Rh2Sr2P in No. 15 by r²SCAN → formation enthalpy -0.8 eV atom⁻¹
PuLi2Cs2Te4 in No. 12 by r2SCAN+rVV10 → formation enthalpy -1.3 eV atom⁻¹
PaMgKTe3 in No. 11 by r2SCAN+rVV10 → formation enthalpy -1.1 eV atom⁻¹
HoInTe2 in R-3m by r2SCAN+rVV10 → formation enthalpy -1.1 eV atom⁻¹
Al3Ga2Ca3 in No. 194 by r²SCAN → formation enthalpy -0.5 eV atom⁻¹
PdNb3 in No. 65 by r²SCAN → formation enthalpy -0.2 eV atom⁻¹
In5IrSc in No. 123 by r²SCAN → formation enthalpy -0.4 eV atom⁻¹
C6H6F4N2O3 in No. 4 by r2SCAN+rVV10 → formation enthalpy -0.8 eV atom⁻¹
Pt5Mg2Sb in No. 55 by r²SCAN → formation enthalpy -0.7 eV atom⁻¹
NiCaSi in No. 12 by r²SCAN → formation enthalpy -0.5 eV atom⁻¹
CeAu4Si2 in Cmmm by r²SCAN → formation enthalpy -0.5 eV atom⁻¹
Al2MgSc in No. 63 by r²SCAN → formation enthalpy -0.3 eV atom⁻¹
MnBi3K3Se8 in No. 166 by r2SCAN+rVV10 → formation enthalpy -0.8 eV atom⁻¹
Sc2V4Fe3C3 in C2/c by r²SCAN → formation enthalpy -0.4 eV atom⁻¹
Ti2Y2O5Te2 in No. 139 by r2SCAN+rVV10 → formation enthalpy -3.0 eV atom⁻¹
RbSr4(BO3)3 in Ama2 by r²SCAN → formation enthalpy -3.0 eV atom⁻¹
MoYN2 in No. 62 by r²SCAN → formation enthalpy -1.3 eV atom⁻¹
Tl2Cr2USe6 in C2/m by r2SCAN+rVV10 → formation enthalpy -0.9 eV atom⁻¹
Ni2Zr3Hf2 in No. 12 by r²SCAN → formation enthalpy -0.2 eV atom⁻¹
Mo2VS4 in No. 15 by r²SCAN → formation enthalpy -1.0 eV atom⁻¹
Eu2SmLiO4 in No. 62 by r²SCAN → formation enthalpy -3.0 eV atom⁻¹
LiLa2IrO6 in P21/c by r²SCAN → formation enthalpy -2.6 eV atom⁻¹
SnCaNa2As2 in No. 26 by r2SCAN+rVV10 → formation enthalpy -0.7 eV atom⁻¹
Cd2AgTeO6 in No. 1 by r²SCAN → formation enthalpy -1.0 eV atom⁻¹